{"compound": "hydroxylated α-cristobalite SiO₂(101) (single silanols, 4.9 OH/nm²)", "system": "band of the antisymmetric Si-O stretch of O bonded to two Si (one mode per cell) at the reacting site before the step O-SiMe3* + SiH2Cl2 → O-SiH2Cl* + SiMe3Cl (earlier: SiMe3(NMe2) binds at O-H and loses NMe2 as HNMe2), 1.6 nm² surface cell", "method": "DFT-PBEsol", "remark": "not checked against measurements; rough, from few k-points", "sum of the two in-plane components of the infrared intensity per cell [km/mol]": 14}